According to transition-state theory with Eckart tunneling on ωB97M-V//ωB97X-D3(BJ), the gas-phase oxidative addition Rh(MeCp) + H2O → RhH(MeCp)(OH) (remark: this method missed its lab check on rates; needs a change of spin, so may be far slower; may be far slower at low pressure) has a high-pressure-limit log₁₀(reaction efficiency per collision) on the singlet PES at 100 °C of -9.3, a high-pressure-limit log₁₀(reaction efficiency per collision) on the singlet PES at 200 °C of -8.4, a high-pressure-limit log₁₀(reaction efficiency per collision) on the singlet PES at 300 °C of -7.8 and a high-pressure-limit log₁₀(reaction efficiency per collision) on the singlet PES at 400 °C of -7.3. According to transition-state theory with Eckart tunneling on ωB97M-V//ωB97X-D3(BJ), the gas-phase silylation Si(CH3)3(N(CH3)2) + SiH4 → CH3Si(CH3)2SiH3 + HN(CH3)2 (remark: not checked against measurements) has a log10 of the fraction of collisions leading to reaction at 100 °C (high-pressure limit) of -31.5, a log10 of the fraction of collisions leading to reaction at 200 °C (high-pressure limit) of -25.8, a log10 of the fraction of collisions leading to reaction at 300 °C (high-pressure limit) of -22.0 and a log10 of the fraction of collisions leading to reaction at 400 °C (high-pressure limit) of -19.3. According to transition-state theory with Eckart tunneling on ωB97M-V//ωB97X-D3(BJ), the gas-phase reaction HfCpCl3 + Si(OCH3)(OSiH3)3 → Hf(CH3O)CpCl2 + SiCl(OSiH3)3 (second reactant: a molecular model of a methoxy group; surface modeled: silica) (remark: not checked against measurements; another of the model's groups binds in the highest saddle, which may lie too low) has a log10 of the fraction of collisions leading to reaction at 100 °C (high-pressure limit) of -14.7, a log10 of the fraction of collisions leading to reaction at 200 °C (high-pressure limit) of -13.6, a log10 of the fraction of collisions leading to reaction at 300 °C (high-pressure limit) of -12.8 and a log10 of the fraction of collisions leading to reaction at 400 °C (high-pressure limit) of -12.2. According to transition-state theory with Eckart tunneling on ωB97M-V//ωB97X-D3(BJ), the protonolysis reaction Pt(CH3)2(CO)2(g) + HCl(g) → Pt(CH3)Cl(CO)2(g) + CH4(g) (remark: this method missed its lab check on rates) has a log10 of the fraction of collisions leading to reaction at 100 °C (high-pressure limit) of -16.2, a log10 of the fraction of collisions leading to reaction at 200 °C (high-pressure limit) of -13.6, a log10 of the fraction of collisions leading to reaction at 300 °C (high-pressure limit) of -12.0 and a log10 of the fraction of collisions leading to reaction at 400 °C (high-pressure limit) of -10.7. According to transition-state theory on HSE06-D3(BJ)//r²SCAN+rVV10, the reaction N-H* + TaCl5 → N-TaCl4* + HCl on a-Si3N4 with an areal density of 4.3 per nm² for NH2 and 4.3 per nm² for NH (1.16 nm² cell, gas at 10 Pa) (remark: r2SCAN+rVV10 missed its lab check on sticking probabilities; its edge-sharing tetrahedra may be unusually reactive; one patch of a glass that a learned potential made; the slab has a lower form) has a log10 of the reaction probability at 250 °C of 0.0. According to transition-state theory with Eckart tunneling on ωB97M-V//ωB97X-D3(BJ), the gas-phase reaction MoOF4 + Si(OH)(CH3)(OSiH3)2 → Mo(OSi(CH3)(OSiH3)2)(OH)F4 (second reactant: a molecular model of a silanol beside a methyl; surface modeled: a low-k organosilicate) (remark: not checked against measurements) has a log10 of the fraction of collisions leading to reaction at 100 °C (high-pressure limit) of -18.4, a log10 of the fraction of collisions leading to reaction at 200 °C (high-pressure limit) of -16.1, a log10 of the fraction of collisions leading to reaction at 300 °C (high-pressure limit) of -14.6 and a log10 of the fraction of collisions leading to reaction at 400 °C (high-pressure limit) of -13.5. At the transition-state theory with Eckart tunneling on ωB97M-V//ωB97X-D3(BJ) level, the gas-phase reaction WF6 + Si(OSiH3)3 → WF5 + SiF(OSiH3)3 (second reactant: a molecular model of an E′ centre, which is a threefold Si with an unpaired electron; surface modeled: silica) (remark: not checked against measurements; overstated, as the saddle lies below the reactants; strong spin-orbit coupling is left out) shows a log10 of the fraction of collisions leading to reaction at 100 °C (high-pressure limit) of -4.3, a log10 of the fraction of collisions leading to reaction at 200 °C (high-pressure limit) of -4.3, a log10 of the fraction of collisions leading to reaction at 300 °C (high-pressure limit) of -4.3 and a log10 of the fraction of collisions leading to reaction at 400 °C (high-pressure limit) of -4.3. At the transition-state theory with Eckart tunneling on ωB97M-V//ωB97X-D3(BJ) level, the protonolysis reaction SiH2Cl2(g) + (CH3)3CNH2(g) → SiHCl2NHC(CH3)3(g) + H2(g) (remark: this method missed its lab check on rates) shows a log10 of the fraction of collisions leading to reaction at 100 °C (high-pressure limit) of -23.4, a log10 of the fraction of collisions leading to reaction at 200 °C (high-pressure limit) of -19.9, a log10 of the fraction of collisions leading to reaction at 300 °C (high-pressure limit) of -17.5 and a log10 of the fraction of collisions leading to reaction at 400 °C (high-pressure limit) of -15.8.